Simulation summary

r2SCAN+rVV10 with HSE06 band edges gives Ir(001) on CaWO4(001) (scheelite structure) a Schottky barrier height for electrons of 1.83 eV.
r2SCAN+rVV10 with HSE06 band edges gives Fm-3m YH2(111) on R-3 La4Ti3O12(0001) (remark: this method failed a lab check: a barrier's change between two metals on one substrate) a Schottky barrier height for electrons of 0.349 eV and a Schottky barrier height for holes of 4.15 eV.
r2SCAN+rVV10 with HSE06 band edges gives the IrO2(100) (P4_2/mnm)/CaGe2O5(100) (P-1) interface (remark: this method failed a lab check: a barrier's change between two metals on one substrate) a Schottky barrier height for electrons of 1.26 eV and a Schottky barrier height for holes of 3.41 eV.
r2SCAN+rVV10 with HSE06 band edges predicts that the Mg(10-11) (P6_3/mmc)/TiPtGe(110) (F-43m) interface (remark: this method failed a lab check: a barrier's change between two metals on one substrate) has a Schottky barrier height for electrons of 0.870 eV and a Schottky barrier height for holes of 0.635 eV.